DFT results

BaSrBi (P4/nmm, No. 129) was studied in r2SCAN+rVV10, where its field gradient Vzz (Ba) equals -1.17 ×10²¹ V/m², its field gradient's asymmetry (Ba) equals 0.00, its quadrupole coupling size (Ba) equals 6.70 MHz, its highest NQR line (Ba) equals 3.35 MHz, its field gradient Vzz (Sr) equals -3.63 ×10²¹ V/m² and its field gradient's asymmetry (Sr) equals 0.00.
Ba$_{3}$Rh$_{2}$Hg$_{2}$ (C2/m, No. 12) was studied in DFT (r2SCAN), where its field gradient Vzz (Rh) equals -6.07 ×10²¹ V/m² and its field gradient's asymmetry (Rh) equals 0.21.